Computed values

formula & case & functional & remark & result \\
\hline
rutile TiO$_{2}$ supercell (8 formula units) with 1 Sn substituting for Ti & epitaxial (101) film fully strained on RuO$_{2}$, P$\bar{1}$ phase & r²SCAN+rVV10 & not checked against measurements; for one orientation of the dopants & strain energy with respect to the stress-free structure 29.3 meV per formula unit; average in-plane normal stress (positive in tension) -7.5 GPa; film in-plane strain set through the basal cell parameter (positive in tension) -3.12 %; ε$_{in}$-plane imposed through lattice constant c (tensile strain positive) 4.13 % \\
perovskite-phase SrTiO$_{3}$ with Ca occupying 4 of the Sr sites in 8 formula units & one quasi-random cell, (110) film at -2% biaxial strain, space group Pm & GGA-PBEsol & not checked against measurements; the perovskite cell's tilts and polarity may come from its cation order; for one orientation of the dopants & strain energy with respect to the stress-free structure 43.9 meV per formula unit \\
Sr$_{2}$TiO$_{4}$ in the Ruddlesden-Popper structure & (001) film at -3% biaxial strain, space group Cmce & GGA-PBEsol & not checked against measurements & strain energy with respect to the stress-free structure 155.9 meV per formula unit; average in-plane normal stress (positive in tension) -8.1 GPa \\
Sc-doped rutile TiO$_{2}$ with 2 Sc replacing Ti and 1 O vacancy per 8 formula units & (110) layer lattice-matched by strain to SnO$_{2}$, lowest in energy of the arrangements tried, Cm space group & LDA & not checked against measurements; for one orientation of the dopants & strain energy with respect to the stress-free structure 161.6 meV per formula unit; average in-plane normal stress (positive in tension) 15.7 GPa; film in-plane strain set through the basal cell parameter (positive in tension) 2.80 %; ε$_{in}$-plane imposed through lattice constant c (tensile strain positive) 5.59 % \\
Al-doped rutile TiO$_{2}$ with 2 Al replacing Ti and 1 O vacancy per 16 formula units & lowest arrangement found, (101) film strained 50% of the way to the lattice of RuO2, space group P1 & LDA & not checked against measurements; the rutile cell can't hold a distortion that may lower it; for one orientation of the dopants & strain energy with respect to the stress-free structure 2.3 meV per formula unit; average in-plane normal stress (positive in tension) -1.8 GPa; film in-plane strain set through the basal cell parameter (positive in tension) -1.17 %; ε$_{in}$-plane imposed through lattice constant c (tensile strain positive) 2.83 % \\
perovskite-type SrSnO$_{3}$ & (001) epilayer, +2% equibiaxial strain, Pnma & LDA & not checked against measurements & strain energy with respect to the stress-free structure 44.1 meV per formula unit; average in-plane normal stress (positive in tension) 5.6 GPa \\
perovskite SrTiO3 & (110) film clamped to the lattice of SrRuO3, space group Cc & GGA-PBEsol & not checked against measurements & strain energy with respect to the stress-free structure 0.0 meV per formula unit; average in-plane normal stress (positive in tension) 0.5 GPa; biaxial strain (positive = tensile) 0.19 % \\
perovskite-type LaAlO$_{3}$ & (111) layer biaxially strained by -2%, C2/m space group & r²SCAN+rVV10 & not checked against measurements; its symmetry isn't settled & strain energy with respect to the stress-free structure 66.1 meV per formula unit; average in-plane normal stress (positive in tension) -10.4 GPa \\
TiO$_{2}$ in the rutile structure & epitaxial (101) film fully strained on RhO$_{2}$, P21/c phase & LDA & not checked against measurements & strain energy with respect to the stress-free structure 17.6 meV per formula unit; average in-plane normal stress (positive in tension) -5.8 GPa; film in-plane strain set through the basal cell parameter (positive in tension) -2.71 %; ε$_{in}$-plane imposed through lattice constant c (tensile strain positive) 4.85 % \\
(Al, H) co-doped rutile TiO$_{2}$ (1 Ti-site Al and 1 interstitial H in 8 f.u.) & (110) epilayer, 0% biaxial strain, most stable atomic arrangement identified, sp. gr. P1 & LDA & not checked against measurements & strain energy with respect to the stress-free structure 0.0 meV per formula unit; average in-plane normal stress (positive in tension) 0.0 GPa \\
Al-doped rutile TiO$_{2}$ with 2 Al replacing Ti and 1 O vacancy per 16 formula units & lowest arrangement found, (100) film at 0% biaxial strain, space group Fmm2 & r²SCAN+rVV10 & not checked against measurements; functionals give different space groups & strain energy with respect to the stress-free structure 0.0 meV per formula unit; average in-plane normal stress (positive in tension) 0.0 GPa \\
perovskite-type CaHfO$_{3}$ & (001) layer biaxially strained by +2%, P21/m space group & GGA-PBEsol & not checked against measurements & strain energy with respect to the stress-free structure 53.4 meV per formula unit; average in-plane normal stress (positive in tension) 6.6 GPa \\